V on Be's site in Be2C in Fm-3m was studied in r²SCAN with HSE06 band edges, where its transition level ε(+3/+2) measured from the VBM equals 0.28 eV, its transition level ε(+3/+2) measured down from the CBM equals 1.63 eV, its transition level ε(+2/+1) measured from the VBM equals 0.57 eV, its transition level ε(+2/+1) measured down from the CBM equals 1.34 eV, its transition level ε(+1/0) measured from the VBM equals 1.63 eV and its transition level ε(+1/0) measured down from the CBM equals 0.28 eV.
Within DD-RSH-CAM, a substitutional oxygen impurity at the phosphorus site in CdP₂ in I4₁22, tetragonal (remark: further charges may be stable) is found to have a transition level ε(+1/-1) measured from the VBM of 1.33 eV and a transition level ε(+1/-1) measured down from the CBM of 0.12 eV.
A substitutional praseodymium impurity at the sodium site in Na₅Hf₂F₁₃ in C2/m, monoclinic (2a position with (x, y, z) = (0, 0, 0)) was studied in HSE (remark: 4f levels left out), where its transition level ε(+2/+1) measured from the VBM equals 7.24 eV, its transition level ε(+2/+1) measured down from the CBM equals 1.78 eV, its transition level ε(+1/0) measured from the VBM equals 7.75 eV, its transition level ε(+1/0) measured down from the CBM equals 1.27 eV, its transition level ε(0/-1) measured from the VBM equals 8.57 eV and its transition level ε(0/-1) measured down from the CBM equals 0.45 eV.
Within r²SCAN+rVV10 with HSE06 band edges, a substitutional lead impurity at the bismuth site in Bi₂Se₃ in C2/m, monoclinic (4i Wyckoff site with reduced coordinates (0.23, 0, 0.7)) is found to have a transition level ε(+1/-1) measured from the VBM of 0.47 eV and a transition level ε(+1/-1) measured down from the CBM of 0.37 eV.
A substitutional fluorine impurity at the oxygen site in langasite-type La₃Ga₅SnO₁₄ (2d position, fractional coordinates 1/3, 2/3, 0.82) was studied in HSE (remark: By its imaginary polar vibration the perfect crystal would distort at 0 K, and these numbers are for the undistorted form), where its transition level ε(+1/-1) measured from the VBM equals 4.46 eV and its transition level ε(+1/-1) measured down from the CBM equals 0.72 eV.
A gold-on-silver antisite defect in AgAuF₄ in I4/mcm, tetragonal was studied in HSE (remark: further charges may be stable), where its transition level ε(+1/0) measured from the VBM equals 0.03 eV and its transition level ε(+1/0) measured down from the CBM equals 2.63 eV.
Within r²SCAN with HSE06 band edges, Mg on In's site in InAl3N4 in Cm (remark: further charges may be stable) is found to have a transition level ε(0/-1) measured from the VBM of 0.66 eV and a transition level ε(0/-1) measured down from the CBM of 2.84 eV.
Within r²SCAN with HSE06 band edges, a substitutional fluorine impurity at the oxygen site in Sc₂WO₆ in P4₂/mnm, tetragonal (Wyckoff 4f, x = 0.29, y = 0.29, z = 0) (remark: further charges may be stable) is found to have a transition level ε(+1/0) measured from the VBM of 3.18 eV and a transition level ε(+1/0) measured down from the CBM of 0.75 eV.